DFT results

Q: What does optB88-vdW give for a neutral antimony antisite on the selenium site (site 1 of 4) in a sheet of InSb5Se4Te5 (30-atom host supercell, chemical potentials taken from the elemental phases) (remark: doubtful: it includes the strain energy of another functional's geometry)?
A: The defect formation enthalpy ΔHf is 0.98 eV.

Q: What does DFT (r2SCAN) give for a neutral sulfur monovacancy in Zr2S (zirconium sulfide) [P63/mmc, #194] (sulfur-rich, 24 atoms/cell)?
A: The defect formation enthalpy ΔHf is 4.75 eV.

Q: What does AM05 give for a neutral cadmium antisite on the mercury site in Cd4HgZnSe6 (cadmium mercury zinc selenide) [P3m1, #156] (48-atom host supercell, chemical potentials taken from the elemental phases) (remark: doubtful: it includes the strain energy of another functional's geometry)?
A: The defect formation enthalpy ΔHf is -0.45 eV.

Task: estimate the DFT (r2SCAN) result for a neutral phosphorus monovacancy (site 2 of 4) in Al6AsP4Sb [Pm, #6] (48-atom host supercell, chemical potentials taken from the elemental phases).
Answer: defect formation enthalpy ΔHf 4.64 eV

Q: What does DFT (PBEsol) give for a neutral barium monovacancy in AlBaFSi [P4/nmm, #129] (32-atom host supercell, chemical potentials taken from the elemental phases) (remark: doubtful)?
A: The defect formation enthalpy ΔHf is 4.68 eV.

Task: estimate the PET-OMAD-S (machine-learned potential) result for a neutral gallium antisite on the platinum site in SrPtGa6 intermetallic [P4/mmm, #123] (32-atom host supercell, chemical potentials taken from the elemental phases).
Answer: defect formation enthalpy ΔHf 1.99 eV

Q: What does SevenNet-0 (machine-learned potential) give for a neutral O vacancy in Sr3Ta4O12 [Im-3] (38-atom cell, from the pure elements) (remark: doubtful)?
A: The defect formation enthalpy ΔHf is 6.42 eV.

Task: estimate the DFT (PBEsol) result for a neutral P vacancy in MnNi5P [P4/mmm] (28-atom cell, from the pure elements).
Answer: defect formation enthalpy ΔHf 4.01 eV